Simulation summary

| crystal | space group | method | result |
|---|---|---|---|
| Mg3In3Si2 | Pm, No. 6 | PET-MAD-S 1.6 (machine-learned potential) | volume 22.3 Å³/atom |
| Ta2W2MoN5 | C2, No. 5 | PET-OMat-S (machine-learned potential) | formation energy -0.66 eV/atom |